Simulation summary

Measurements on Ba1 Ge1 Mg1 (anti-PbFCl type, P4/nmm) find a density of 4.54 g/cm³ (directly measured density).
Task: estimate the HSE06 hybrid DFT result for cubic Ba1 Ge1 Mg1 (P213).
Answer: lattice constant a 7.277 Å, crystal density 4.038 g/cc, mean nearest-neighbour distance 2.921 Å and shortest nearest-neighbor distance 2.695 Å